r²SCAN+rVV10 predicts that Bi3SbS6 (space group R-3m) has a net magnetic moment of 0.00 μB per atom.

r²SCAN predicts that BeSc2CO2 (space group P6_3mc) has a net magnetic moment of 0.00 μB per atom.

HSE predicts that Mg2Mo3O8 (space group P6_3mc) has a net magnetic moment of 0.00 μB per atom.

r²SCAN+rVV10 predicts that YAl3I12 (space group R3c) has a net magnetic moment of 0.00 μB per atom.